The (110) surface of Rh4Cu (space group I4/m) (8.4 Å film) was studied in r²SCAN+SOC, where its work function equals 4.74 eV.
Within MGGAC, a neutral Os vacancy in Cs2OsCl6 (space group Fm-3m) (36-atom cell) is found to have a N(E) within ~0.4 eV of E$_F$ of 0.538 states/eV per atom, a spin polarisation in the vicinity of the Fermi level of -0.63 %, a net μ$_{spin}$ per cell of 7.997 μ_B and a largest on-site spin moment of 2.108 μ_B.
a monoclinic Ba$_2$Bi$_2$O$_2$Te$_3$(010) slab (space group No. 12) (4.3 Å thick) was studied in DFT-r2SCAN, where its electron affinity (EA) equals 2.83 eV.
A sheet of Ga2TeS was studied in SOGGA, where its E$_{vac}$ − E$_{VBM}$ equals 5.45 eV.
Within DFT-PBEsol, monoclinic Sr$_2$CaPbSe$_4$ (space group No. 10) is found to have an atomic volume of 28.5 Å³/atom.
a cubic MgZrPdAg(110) slab (space group No. 216) (13.9 Å thick) was studied in DFT-r2SCAN, where its mean distance to the closest neighbouring atom equals 2.705 angstrom, its extent of the slab's atomic coordinates along the surface normal equals 12.83 angstrom and its minimum atomic pair distance r$_{min}$ equals 2.561 angstrom.
Tellurium substituting for chlorine (Te$_{\mathrm{Cl}}$) in cubic Rb$_2$NbCl$_6$ (space group No. 225) (1 in every 24 substituted) was studied in DFT-HSE06 (remark: doubtful: the cells may be in different spin or electronic states, so their differences needn't come from the stated change), where its ΔE$_{sub}$ equals 1.16 eV.
The (11-20) surface of SrIn2P2 (space group R-3m) (6.1 Å film) was studied in r²SCAN+D3(BJ)-ATM, where its surface energy γ equals 0.96 J m-2.
Within DFT-HSE06, CaRu2SO5 (space group Cm) is found to have a calculated band gap of 0.00 eV.
an orthorhombic Ru$_2$PtGa$_3$(010) slab (space group No. 65) (12.7 Å thick) was studied in DFT-r2SCAN, where its work function equals 4.74 eV.
tetragonal AgCu$_4$Zn$_5$ (space group No. 123) was studied in DFT (LDA), where its calculated band gap equals 0.00 eV.
Within DFT-HSE06, scandium substituting for yttrium (Sc$_{\mathrm{Y}}$) (site 2 of 2) in monoclinic Y$_3$BiTe$_2$ (space group No. 12) (1 in every 15 substituted) is found to have a N(E) within ~0.4 eV of E$_F$ of 0.394 states/eV per atom.
Within HSEsol, a monoclinic Mg$_5$VO$_6$(010) slab (space group No. 12) (13.4 Å thick) (remark: doubtful) is found to have a net magnetization of 0.22 μB/atom.
monoclinic MgCdSe$_2$ (space group No. 8) was studied in DFT-r2SCAN, where its Cd–neighbour distance averaged over the 4 closest atoms equals 2.658 angstrom.
a hexagonal AuRhO$_2$(10$\bar{1}$0) slab (space group No. 194) (8.0 Å thick) was studied in r²SCAN+D3(BJ) (remark: doubtful: the gap is so narrow that the bands may be crossed or inverted), where its calculated band gap equals 0.14 eV.
Within DFT-PBEsol, a neutral Pt vacancy (4-fold site) in Sr2Pt3AuGe4 (space group P-4m2) (30-atom cell) is found to have a N(E) within ~0.4 eV of E$_F$ of 0.442 states/eV per atom.
Neutral gallium on the indium site (Ga$_{\mathrm{In}}$) (site 1 of 7) in rhombohedral In$_7$GaAs$_5$Sb$_3$ (space group No. 160) (pure-element reservoirs, 48-atom supercell) was studied in r²SCAN+D4 (remark: doubtful: it includes the strain energy of another functional's geometry), where its ΔE$_f$ equals 0.21 eV.
Within TM, a neutral calcium vacancy (V$_{\mathrm{Ca}}$) in tetragonal Ca$_2$LaAlN (space group No. 123) (pure-element reservoirs, 30-atom supercell) (remark: doubtful: it includes the strain energy of another functional's geometry) is found to have a ΔE$_f$ of 2.55 eV.
Within DFT-r2SCAN, neutral copper at an interstitial site (Cu$_{\mathrm{i}}$) in rhombohedral GaAlSb$_2$ (space group No. 160) (pure-element reservoirs, 32-atom supercell) is found to have a ΔE$_f$ of 1.73 eV.
an orthorhombic V$_{11}$Cr(010) slab (space group No. 65) (18.8 Å thick) was studied in DFT-r2SCAN, where its surface energy γ equals 2.68 J m-2.
Within HSE12s, a trigonal PdNiIn$_3$(11$\bar{2}$0) slab (space group No. 164) (8.9 Å thick) is found to have a N(E) within ~0.2 eV of E$_F$ of 0.348 states/eV per atom.
monoclinic La$_2$Ir$_2$RhHg (space group No. 12) was studied in DFT-r2SCAN, where its Rh–neighbour distance averaged over the 12 closest atoms equals 3.016 angstrom and its Ir–neighbour distance averaged over the 12 closest atoms equals 3.015 angstrom.
Zinc substituting for gallium (Zn$_{\mathrm{Ga}}$) in tetragonal YAu$_2$Ga$_2$ (space group No. 139) (1 in every 10 substituted) was studied in DFT-HSE06, where its N(E) within ~0.4 eV of E$_F$ equals 0.403 states/eV per atom.
A neutral Cu-on-P antisite in K2CuP (space group Cmcm) (32-atom cell) was studied in DFT-r2SCAN, where its average outward relaxation of the first-neighbor shell around the defect equals 0.077 angstrom and its greatest distance moved by any host atom equals 0.373 angstrom.